Simulation summary

| compound | symmetry | system | functional | remark | result |
|---|---|---|---|---|---|
| ZrPd8 | Immm | - | HSE06 | - | density of states N(E) averaged over approximately E$_F$ ± 0.4 eV 0.587 states/eV per atom |
| ferroelectric orthorhombic ZrO$_2$ | - | (110) slab, 3.6 Å slab | HSEsol | - | ionization energy 6.83 eV |
| ErAgTe$_2$ | No. 113 | (001) slab, 9.4 Å slab | PBEsol+U | - | ionization energy 5.12 eV |
| CoAlCl6 | - | sheet | r2SCAN | - | electron affinity 5.49 eV |
| B2 FeAl | - | Fe-site Ta, substitution level 1/16 | r2SCAN | doubtful | density of states N(E) averaged over approximately E$_F$ ± 0.4 eV 0.500 states/eV per atom; electron spin polarization in an energy window around E$_F$ -54.52 %; net spin magnetic moment per cell 20.38 μB; largest single-site spin moment (m$_{max}$) 2.502 μB |
| Y$_4$ZnAl | - | (101)-oriented slab, approximately 10 Å thick | r2SCAN | - | electron work function 2.91 eV |
| Co2PtCu5 | Cmmm | Mn substituting for Co (next to 2 Co and 10 Cu), 1 in 8 | r2SCAN | - | energy of substitution -0.89 eV |
| Mg$_3$Y$_3$RhCuZn | No. 143 | neutral vacant Y site, 27 atoms per supercell | MGGAC | - | density of states N(E) averaged over approximately E$_F$ ± 0.4 eV 0.689 states/eV per atom |
| HfSnPtSe$_6$ | No. 8 | atomically thin sheet, 1 layer thick | r2SCAN+D3(BJ)-ATM | - | E$_{form}$ -0.72 eV atom⁻¹ |
| RbLi2YCl6 | No. 148 | - | MACE-MPA-0 (machine-learned potential) | - | min. optical phonon freq. at Γ (imag. as negative) 43.77 cm^-1 |
| Ti3Br5Cl | Cm | - | HSE06+D3 | - | crystal density 4.825 g/cm3; mean NN distance 2.523 Å; unit-cell edge length a 5.843 Å; b 10.12 Å; lattice constant c 7.006 Å; conventional unit cell angle β 106.0 degrees |
| MnVSb$_2$O$_8$ | No. 65 | - | SOGGA | - | density of states N(E) averaged over approximately E$_F$ ± 0.4 eV 0.375 states/eV per atom; electron spin polarization in an energy window around E$_F$ 85.76 %; largest single-site spin moment (m$_{max}$) 3.943 μB |
| PbClI | No. 156 | atomically thin sheet, 3 ML | vdW-DF-cx | - | cleaving energy 0.28 J/m^2 |
| V$_{11}$Cr | No. 65 | (010) slab, 12.5 Å slab | LDA | - | electron work function 5.18 eV |
| Zr$_3$Pt$_2$AuAl$_3$ | No. 157 | Pt-site Fe, substitution level 1/6 | r2SCAN | - | density of states N(E) averaged over approximately E$_F$ ± 0.4 eV 0.426 states/eV per atom |
| Zr$_5$InPb$_3$ | No. 193 | Zr-site Mo (7-fold site), substitution level 1/20 | PBEsol | - | energy of substitution 1.94 eV |